Relaxed structures from a DFT study of interstitial O at the threading edge (a-type) dislocation in GaN (P63mc)

They can include metastable forms and reference structures, such as a clean host or a free molecule. Learned potentials proposed many of the starting structures, and made any amorphous part.

The defect in the perfect supercell (Ga336N336O, charge +1, net moment 1 μB), relaxed in r2SCAN:
673
Lattice="17.5099 -19.2996 0 20.6935 19.2996 0 0 0 10.3674" pbc="T T T"
Ga 15.905 -14.694 0.006
Ga 11.133 -11.942 0
Ga 14.315 -11.935 0
Ga 17.509 -11.939 0.005
Ga 30.235 -0.922 -0.001
Ga 33.418 -0.922 0.005
Ga 31.817 1.84 0.001
Ga 35.002 1.843 0.006
Ga 30.232 4.597 0
Ga 33.41 4.604 0.009
O 18.019 -17.756 1.499
N 22.285 -14.707 1.947
N 20.701 -11.944 1.95
N 23.88 -11.949 1.947
N 9.547 -9.189 1.948
N 12.725 -9.178 1.949
N 22.288 -9.19 1.948
N 25.47 -9.191 1.947
N 7.962 -6.438 1.944
N 11.142 -6.43 1.946
N 14.328 -6.431 1.948
N 17.512 -6.432 1.948
N 20.696 -6.433 1.948
N 23.878 -6.434 1.947
N 27.061 -6.435 1.947
N 30.244 -6.435 1.948
N 6.378 -3.687 1.941
N 9.558 -3.677 1.943
N 12.74 -3.675 1.945
N 15.922 -3.675 1.946
N 19.104 -3.676 1.947
N 22.286 -3.677 1.947
N 25.468 -3.678 1.948
N 28.65 -3.678 1.949
N 1.648 -0.998 1.932
N 4.801 -0.933 1.937
N 7.976 -0.921 1.941
N 11.153 -0.919 1.943
N 14.333 -0.918 1.944
N 17.513 -0.918 1.945
N 20.694 -0.919 1.946
N 23.875 -0.92 1.947
N 27.056 -0.92 1.949
N 3.281 1.829 1.932
N 6.415 1.843 1.935
N 9.573 1.84 1.941
N 12.745 1.84 1.943
N 15.923 1.839 1.944
N 19.103 1.839 1.945
N 22.282 1.838 1.946
N 25.46 1.838 1.948
N 7.966 4.598 1.944
N 11.148 4.597 1.944
N 14.33 4.597 1.944
N 17.511 4.596 1.945
N 20.692 4.596 1.945
N 23.873 4.595 1.946
N 27.052 4.596 1.949
N 9.554 7.353 1.945
N 12.737 7.353 1.945
N 15.919 7.353 1.945
N 19.101 7.353 1.945
N 22.283 7.352 1.945
N 25.464 7.351 1.946
N 28.646 7.352 1.949
N 11.144 10.109 1.946
N 14.327 10.109 1.946
N 17.51 10.11 1.946
N 20.692 10.108 1.945
N 23.875 10.106 1.945
N 27.06 10.103 1.945
N 25.476 12.849 1.942
N 15.918 12.864 1.948
N 19.102 12.866 1.947
N 22.285 12.861 1.944
N 17.509 15.616 1.95
N 20.695 15.626 1.947
N 23.897 15.581 1.935
N 19.093 -14.706 1.96
N 15.858 -14.629 1.962
N 11.13 -11.941 1.952
N 14.297 -11.915 1.953
N 17.507 -11.94 1.96
N 15.917 -9.185 1.952
N 19.104 -9.188 1.951
N 31.834 -3.679 1.951
N 30.237 -0.921 1.953
N 33.418 -0.921 1.96
N 36.607 -0.911 1.96
N 28.633 1.839 1.95
N 31.791 1.846 1.953
N 34.923 1.851 1.962
N 30.229 4.599 1.953
N 33.402 4.608 1.961
N 17.07 -17.208 2.292
Ga 14.288 -15.602 2.604
Ga 20.702 -15.627 2.587
Ga 12.716 -12.851 2.596
Ga 22.293 -12.864 2.588
Ga 15.881 -12.796 2.6
Ga 19.114 -12.836 2.593
Ga 11.137 -10.102 2.589
Ga 14.314 -10.081 2.593
Ga 17.511 -10.093 2.593
Ga 20.699 -10.1 2.589
Ga 23.881 -10.108 2.586
Ga 27.063 -10.109 2.585
Ga 9.554 -7.352 2.585
Ga 25.469 -7.353 2.586
Ga 28.651 -7.354 2.586
Ga 12.733 -7.342 2.587
Ga 15.92 -7.344 2.588
Ga 19.105 -7.346 2.588
Ga 22.288 -7.349 2.587
Ga 4.798 -4.623 2.582
Ga 7.972 -4.603 2.582
Ga 11.15 -4.594 2.584
Ga 14.332 -4.592 2.585
Ga 17.513 -4.592 2.586
Ga 20.695 -4.593 2.586
Ga 23.876 -4.595 2.586
Ga 27.057 -4.598 2.587
Ga 30.239 -4.6 2.588
Ga 3.244 -1.91 2.577
Ga 6.397 -1.854 2.579
Ga 34.998 -1.864 2.593
Ga 9.568 -1.842 2.582
Ga 12.745 -1.838 2.583
Ga 15.924 -1.837 2.584
Ga 19.104 -1.837 2.585
Ga 22.284 -1.838 2.586
Ga 25.464 -1.84 2.587
Ga 28.642 -1.843 2.589
Ga 31.82 -1.847 2.594
Ga 1.888 0.748 2.623
Ga 4.869 0.903 2.577
Ga 7.997 0.915 2.581
Ga 11.161 0.919 2.582
Ga 14.335 0.92 2.583
Ga 17.513 0.92 2.584
Ga 20.692 0.919 2.585
Ga 23.87 0.918 2.586
Ga 27.045 0.917 2.589
Ga 30.21 0.916 2.593
Ga 33.346 0.915 2.6
Ga 6.381 3.679 2.582
Ga 9.562 3.678 2.582
Ga 12.741 3.677 2.583
Ga 15.921 3.677 2.583
Ga 19.101 3.676 2.584
Ga 22.281 3.675 2.585
Ga 25.461 3.675 2.587
Ga 28.638 3.677 2.59
Ga 31.811 3.683 2.596
Ga 7.966 6.436 2.584
Ga 11.147 6.435 2.583
Ga 14.329 6.434 2.583
Ga 17.51 6.433 2.584
Ga 20.692 6.432 2.584
Ga 23.873 6.432 2.585
Ga 27.053 6.433 2.587
Ga 30.233 6.437 2.591
Ga 12.736 9.19 2.584
Ga 15.918 9.189 2.584
Ga 19.101 9.188 2.584
Ga 22.283 9.187 2.584
Ga 25.467 9.187 2.584
Ga 28.65 9.188 2.587
Ga 14.324 11.944 2.586
Ga 17.509 11.944 2.586
Ga 20.693 11.941 2.584
Ga 23.879 11.94 2.583
Ga 27.068 11.937 2.584
Ga 15.911 14.695 2.589
Ga 19.102 14.697 2.588
Ga 22.289 14.692 2.582
Ga 20.7 17.456 2.587
Ga 17.459 -15.37 2.705
Ga 36.366 0.836 2.705
N 20.693 -15.618 4.535
N 12.729 -12.86 4.549
N 19.103 -12.857 4.545
N 22.286 -12.866 4.541
N 11.141 -10.106 4.542
N 14.322 -10.098 4.545
N 17.51 -10.104 4.546
N 20.695 -10.106 4.542
N 23.878 -10.11 4.539
N 27.061 -10.11 4.538
N 9.554 -7.353 4.538
N 19.103 -7.351 4.541
N 22.286 -7.352 4.54
N 25.469 -7.353 4.539
N 28.652 -7.353 4.539
N 12.736 -7.347 4.54
N 15.92 -7.349 4.541
N 4.785 -4.603 4.534
N 7.967 -4.599 4.535
N 11.148 -4.594 4.537
N 14.33 -4.594 4.538
N 17.513 -4.594 4.539
N 20.695 -4.595 4.539
N 23.877 -4.596 4.539
N 27.059 -4.597 4.54
N 30.242 -4.597 4.541
N 3.198 -1.848 4.527
N 6.38 -1.844 4.532
N 9.561 -1.84 4.534
N 12.741 -1.838 4.536
N 15.922 -1.838 4.537
N 19.103 -1.838 4.538
N 22.284 -1.839 4.538
N 25.466 -1.84 4.54
N 28.647 -1.841 4.542
N 31.829 -1.84 4.546
N 35.011 -1.844 4.545
N 1.593 0.919 4.51
N 4.792 0.912 4.527
N 7.972 0.916 4.533
N 11.152 0.918 4.535
N 14.332 0.919 4.536
N 17.512 0.919 4.537
N 20.693 0.918 4.537
N 23.873 0.918 4.539
N 27.052 0.917 4.541
N 30.229 0.917 4.546
N 6.372 3.675 4.535
N 9.556 3.676 4.535
N 12.738 3.676 4.535
N 15.92 3.676 4.536
N 19.102 3.676 4.537
N 22.283 3.676 4.538
N 25.464 3.675 4.54
N 28.645 3.675 4.543
N 31.826 3.677 4.55
N 7.961 6.433 4.537
N 11.145 6.433 4.536
N 14.328 6.434 4.536
N 17.51 6.434 4.537
N 20.692 6.433 4.537
N 23.875 6.433 4.538
N 27.057 6.433 4.54
N 30.24 6.434 4.544
N 12.735 9.19 4.537
N 15.918 9.191 4.537
N 19.101 9.191 4.537
N 22.284 9.19 4.537
N 25.468 9.189 4.538
N 28.652 9.189 4.54
N 14.325 11.946 4.539
N 17.509 11.947 4.539
N 20.694 11.947 4.537
N 23.879 11.945 4.536
N 27.065 11.943 4.537
N 15.914 14.702 4.542
N 19.101 14.704 4.541
N 22.288 14.703 4.535
N 20.688 17.46 4.535
N 14.315 -15.618 4.556
N 17.499 -15.571 4.62
N 15.907 -12.847 4.553
N 33.404 0.918 4.553
N 36.56 0.902 4.62
Ga 17.491 -17.451 5.154
Ga 15.878 -14.67 5.218
Ga 19.126 -14.679 5.207
Ga 22.298 -14.7 5.177
Ga 11.132 -11.941 5.184
Ga 14.311 -11.928 5.191
Ga 17.508 -11.935 5.189
Ga 20.701 -11.937 5.184
Ga 23.884 -11.945 5.178
Ga 9.548 -9.189 5.179
Ga 12.728 -9.181 5.183
Ga 15.917 -9.182 5.183
Ga 19.104 -9.184 5.182
Ga 22.29 -9.186 5.179
Ga 25.472 -9.19 5.178
Ga 7.963 -6.437 5.176
Ga 11.144 -6.43 5.178
Ga 14.328 -6.429 5.179
Ga 17.512 -6.429 5.179
Ga 20.696 -6.431 5.179
Ga 23.879 -6.432 5.178
Ga 27.06 -6.434 5.178
Ga 30.242 -6.436 5.179
Ga 6.378 -3.684 5.173
Ga 9.559 -3.678 5.175
Ga 12.74 -3.675 5.176
Ga 15.922 -3.674 5.177
Ga 19.104 -3.674 5.178
Ga 22.286 -3.676 5.178
Ga 25.467 -3.677 5.178
Ga 28.648 -3.679 5.18
Ga 31.83 -3.681 5.182
Ga 1.597 -0.952 5.163
Ga 36.6 -0.953 5.207
Ga 4.794 -0.929 5.17
Ga 7.974 -0.922 5.172
Ga 11.153 -0.919 5.174
Ga 14.333 -0.918 5.175
Ga 17.513 -0.918 5.176
Ga 20.694 -0.919 5.177
Ga 23.874 -0.92 5.178
Ga 27.054 -0.921 5.18
Ga 30.233 -0.922 5.184
Ga 33.415 -0.924 5.189
Ga 6.389 1.838 5.174
Ga 9.566 1.839 5.174
Ga 12.744 1.839 5.175
Ga 15.923 1.839 5.175
Ga 19.102 1.839 5.176
Ga 22.282 1.838 5.177
Ga 25.461 1.838 5.179
Ga 28.637 1.838 5.183
Ga 31.809 1.84 5.192
Ga 3.215 1.85 5.163
Ga 34.968 1.854 5.218
Ga 7.969 4.597 5.174
Ga 11.149 4.596 5.175
Ga 14.33 4.596 5.175
Ga 17.511 4.595 5.175
Ga 20.692 4.595 5.176
Ga 23.872 4.595 5.177
Ga 27.052 4.595 5.18
Ga 30.23 4.598 5.185
Ga 33.407 4.606 5.191
Ga 9.556 7.353 5.176
Ga 12.737 7.352 5.176
Ga 15.919 7.352 5.176
Ga 19.101 7.351 5.176
Ga 22.283 7.351 5.176
Ga 25.464 7.351 5.178
Ga 28.646 7.353 5.18
Ga 11.144 10.109 5.177
Ga 14.326 10.107 5.177
Ga 17.509 10.107 5.177
Ga 20.693 10.106 5.176
Ga 23.876 10.105 5.176
Ga 27.06 10.105 5.177
Ga 15.915 12.861 5.179
Ga 19.101 12.86 5.178
Ga 22.287 12.859 5.175
Ga 25.474 12.856 5.175
Ga 17.503 15.612 5.184
Ga 20.695 15.611 5.177
Ga 23.887 15.606 5.174
N 17.518 -17.467 7.13
N 19.117 -14.696 7.149
N 22.291 -14.706 7.131
N 11.137 -11.945 7.137
N 14.319 -11.941 7.143
N 17.51 -11.947 7.142
N 20.696 -11.946 7.137
N 23.879 -11.948 7.131
N 9.549 -9.191 7.132
N 12.731 -9.187 7.135
N 15.918 -9.189 7.136
N 19.103 -9.19 7.135
N 22.287 -9.19 7.132
N 25.47 -9.191 7.131
N 7.961 -6.436 7.128
N 11.144 -6.432 7.13
N 14.328 -6.432 7.132
N 17.512 -6.433 7.132
N 20.695 -6.434 7.132
N 23.878 -6.434 7.131
N 27.061 -6.434 7.131
N 30.244 -6.434 7.132
N 6.374 -3.681 7.125
N 9.556 -3.677 7.127
N 12.739 -3.676 7.129
N 15.921 -3.676 7.13
N 19.104 -3.676 7.13
N 22.286 -3.677 7.131
N 25.468 -3.677 7.131
N 28.651 -3.677 7.133
N 31.835 -3.677 7.135
N 1.602 -0.948 7.101
N 4.786 -0.925 7.121
N 7.969 -0.921 7.125
N 11.15 -0.919 7.127
N 14.331 -0.918 7.128
N 17.513 -0.919 7.129
N 20.694 -0.919 7.13
N 23.876 -0.92 7.131
N 27.058 -0.92 7.133
N 30.241 -0.92 7.137
N 33.426 -0.92 7.142
N 36.61 -0.937 7.149
N 3.214 1.843 7.101
N 6.384 1.838 7.124
N 9.562 1.839 7.126
N 12.742 1.839 7.127
N 15.922 1.839 7.128
N 19.103 1.839 7.129
N 22.284 1.838 7.13
N 25.464 1.838 7.132
N 28.644 1.838 7.136
N 31.825 1.839 7.143
N 7.965 4.595 7.127
N 11.147 4.596 7.127
N 14.329 4.596 7.128
N 17.511 4.596 7.128
N 20.693 4.596 7.129
N 23.874 4.595 7.13
N 27.055 4.595 7.133
N 30.237 4.596 7.137
N 33.419 4.599 7.144
N 9.553 7.352 7.129
N 12.736 7.353 7.129
N 15.919 7.353 7.129
N 19.101 7.353 7.129
N 22.284 7.352 7.129
N 25.466 7.351 7.13
N 28.648 7.352 7.133
N 11.144 10.109 7.13
N 14.327 10.109 7.13
N 17.51 10.11 7.13
N 20.693 10.109 7.129
N 23.876 10.107 7.128
N 27.06 10.106 7.13
N 15.918 12.865 7.132
N 19.102 12.866 7.131
N 22.286 12.863 7.128
N 25.472 12.859 7.127
N 17.508 15.621 7.137
N 20.696 15.62 7.131
N 23.885 15.611 7.125
N 15.898 -14.692 7.158
N 34.997 1.848 7.158
Ga 17.508 -15.593 7.733
Ga 1.644 0.889 7.681
Ga 36.583 0.905 7.733
Ga 14.307 -15.614 7.798
Ga 20.708 -15.623 7.772
Ga 12.725 -12.859 7.779
Ga 19.107 -12.852 7.785
Ga 22.292 -12.863 7.771
Ga 15.911 -12.845 7.788
Ga 11.139 -10.105 7.773
Ga 14.322 -10.098 7.776
Ga 17.511 -10.101 7.776
Ga 20.697 -10.103 7.773
Ga 23.88 -10.108 7.77
Ga 27.063 -10.109 7.769
Ga 9.554 -7.353 7.769
Ga 25.469 -7.352 7.77
Ga 28.652 -7.354 7.77
Ga 12.736 -7.347 7.771
Ga 15.92 -7.347 7.772
Ga 19.104 -7.348 7.772
Ga 22.287 -7.35 7.771
Ga 4.788 -4.607 7.763
Ga 7.968 -4.6 7.766
Ga 11.149 -4.595 7.768
Ga 14.331 -4.593 7.769
Ga 17.513 -4.593 7.77
Ga 20.695 -4.594 7.77
Ga 23.877 -4.595 7.77
Ga 27.058 -4.597 7.771
Ga 30.24 -4.598 7.772
Ga 3.205 -1.857 7.756
Ga 6.384 -1.846 7.762
Ga 9.563 -1.841 7.765
Ga 12.743 -1.838 7.767
Ga 15.923 -1.837 7.768
Ga 19.104 -1.837 7.769
Ga 22.284 -1.838 7.769
Ga 25.465 -1.84 7.771
Ga 28.646 -1.841 7.773
Ga 31.827 -1.843 7.776
Ga 35.008 -1.85 7.785
Ga 4.804 0.911 7.756
Ga 7.978 0.916 7.763
Ga 11.155 0.918 7.765
Ga 14.333 0.92 7.766
Ga 17.513 0.919 7.767
Ga 20.693 0.919 7.768
Ga 23.872 0.918 7.77
Ga 27.051 0.917 7.772
Ga 30.229 0.916 7.776
Ga 33.404 0.914 7.788
Ga 6.38 3.677 7.766
Ga 9.56 3.677 7.766
Ga 12.741 3.677 7.766
Ga 15.921 3.676 7.767
Ga 19.102 3.676 7.768
Ga 22.282 3.675 7.769
Ga 25.463 3.675 7.77
Ga 28.643 3.676 7.774
Ga 31.822 3.679 7.78
Ga 7.965 6.435 7.768
Ga 11.147 6.434 7.767
Ga 14.329 6.433 7.767
Ga 17.51 6.433 7.767
Ga 20.692 6.432 7.768
Ga 23.874 6.432 7.769
Ga 27.055 6.433 7.771
Ga 30.237 6.435 7.774
Ga 12.735 9.19 7.768
Ga 15.918 9.189 7.768
Ga 19.101 9.188 7.768
Ga 22.284 9.187 7.768
Ga 25.468 9.187 7.768
Ga 28.651 9.189 7.77
Ga 14.324 11.944 7.77
Ga 17.509 11.944 7.769
Ga 20.694 11.943 7.768
Ga 23.879 11.941 7.767
Ga 27.066 11.941 7.767
Ga 15.913 14.698 7.773
Ga 19.101 14.698 7.771
Ga 22.29 14.695 7.766
Ga 20.7 17.449 7.772
N 1.676 0.871 9.62
N 14.319 -15.62 9.749
N 17.505 -15.617 9.71
N 20.695 -15.631 9.729
N 12.73 -12.864 9.732
N 15.915 -12.861 9.738
N 19.1 -12.871 9.739
N 22.286 -12.87 9.724
N 11.142 -10.108 9.726
N 14.325 -10.103 9.727
N 17.51 -10.108 9.729
N 20.694 -10.111 9.726
N 23.878 -10.111 9.723
N 27.061 -10.11 9.722
N 9.555 -7.354 9.722
N 15.92 -7.351 9.725
N 19.103 -7.352 9.725
N 22.286 -7.354 9.723
N 25.469 -7.354 9.723
N 28.652 -7.353 9.723
N 12.737 -7.349 9.723
N 4.789 -4.607 9.715
N 7.969 -4.6 9.718
N 11.149 -4.596 9.72
N 14.331 -4.595 9.722
N 17.513 -4.595 9.722
N 20.695 -4.596 9.723
N 23.877 -4.597 9.723
N 27.059 -4.597 9.723
N 30.243 -4.596 9.725
N 3.208 -1.858 9.709
N 6.385 -1.847 9.714
N 9.563 -1.841 9.717
N 12.742 -1.839 9.719
N 15.923 -1.838 9.72
N 19.104 -1.839 9.721
N 22.285 -1.839 9.722
N 25.466 -1.84 9.723
N 28.649 -1.84 9.726
N 31.833 -1.839 9.73
N 35.022 -1.834 9.739
N 4.806 0.909 9.709
N 7.978 0.915 9.714
N 11.154 0.918 9.718
N 14.333 0.919 9.719
N 17.513 0.919 9.72
N 20.693 0.918 9.721
N 23.874 0.918 9.722
N 27.054 0.917 9.725
N 30.235 0.917 9.728
N 33.42 0.918 9.738
N 36.603 0.92 9.71
N 6.372 3.675 9.719
N 9.556 3.676 9.719
N 12.738 3.677 9.719
N 15.92 3.677 9.72
N 19.102 3.676 9.72
N 22.283 3.676 9.721
N 25.465 3.675 9.723
N 28.647 3.675 9.727
N 31.829 3.677 9.732
N 7.961 6.433 9.721
N 11.145 6.434 9.72
N 14.328 6.434 9.72
N 17.51 6.434 9.72
N 20.692 6.433 9.721
N 23.875 6.433 9.722
N 27.058 6.432 9.724
N 30.241 6.433 9.727
N 12.735 9.191 9.721
N 15.918 9.191 9.721
N 19.101 9.191 9.721
N 22.284 9.19 9.721
N 25.468 9.189 9.721
N 28.653 9.188 9.723
N 14.326 11.948 9.723
N 17.51 11.949 9.723
N 20.694 11.947 9.721
N 23.879 11.945 9.72
N 27.067 11.942 9.719
N 15.918 14.705 9.726
N 19.104 14.706 9.724
N 22.288 14.702 9.72
N 20.7 17.465 9.729
Ga 17.571 -17.497 9.998
Ga 1.621 -0.947 10.335
Ga 4.799 -0.932 10.348
Ga 3.223 1.827 10.335
Ga 6.396 1.837 10.349
Ga 23.892 15.601 10.35
Ga 19.104 -14.709 10.366
Ga 22.296 -14.704 10.361
Ga 20.699 -11.944 10.364
Ga 23.883 -11.946 10.361
Ga 9.549 -9.19 10.362
Ga 12.731 -9.183 10.364
Ga 15.918 -9.184 10.366
Ga 19.104 -9.186 10.365
Ga 22.289 -9.188 10.362
Ga 25.471 -9.19 10.361
Ga 7.964 -6.438 10.359
Ga 11.145 -6.431 10.36
Ga 14.329 -6.43 10.362
Ga 17.513 -6.43 10.363
Ga 20.696 -6.431 10.362
Ga 23.878 -6.433 10.362
Ga 27.06 -6.435 10.362
Ga 30.243 -6.436 10.362
Ga 6.38 -3.686 10.355
Ga 9.56 -3.678 10.357
Ga 12.741 -3.675 10.359
Ga 15.922 -3.674 10.36
Ga 19.104 -3.675 10.361
Ga 22.286 -3.676 10.361
Ga 25.467 -3.677 10.362
Ga 28.649 -3.679 10.363
Ga 31.832 -3.68 10.365
Ga 7.976 -0.923 10.354
Ga 11.154 -0.919 10.357
Ga 14.334 -0.918 10.359
Ga 17.514 -0.918 10.36
Ga 20.694 -0.919 10.36
Ga 23.874 -0.92 10.361
Ga 27.055 -0.921 10.363
Ga 36.615 -0.919 10.366
Ga 9.568 1.839 10.356
Ga 12.745 1.839 10.358
Ga 15.923 1.839 10.359
Ga 19.103 1.838 10.359
Ga 22.282 1.838 10.361
Ga 25.462 1.837 10.362
Ga 28.64 1.838 10.365
Ga 7.969 4.597 10.358
Ga 11.15 4.597 10.358
Ga 14.331 4.596 10.358
Ga 17.511 4.595 10.359
Ga 20.692 4.595 10.36
Ga 23.872 4.594 10.361
Ga 27.052 4.595 10.363
Ga 9.556 7.353 10.359
Ga 12.738 7.353 10.359
Ga 15.919 7.352 10.359
Ga 19.101 7.351 10.359
Ga 22.283 7.35 10.36
Ga 25.465 7.35 10.361
Ga 28.646 7.352 10.363
Ga 11.144 10.109 10.36
Ga 14.327 10.108 10.36
Ga 17.51 10.107 10.36
Ga 20.693 10.106 10.359
Ga 23.876 10.105 10.359
Ga 27.061 10.104 10.36
Ga 15.917 12.863 10.362
Ga 19.102 12.862 10.361
Ga 22.287 12.858 10.358
Ga 25.476 12.854 10.357
Ga 17.508 15.617 10.364
Ga 20.697 15.614 10.361
